Crystal, Symmetry, Case, Functional, Remark, "Final-state energy EFS for CH4 dissociation (adjacent fragments, RPBE) [eV]"
Pt2Si, I4/mmm, (101) surface, RPBE, "on (101), nearest to Pt", 1.07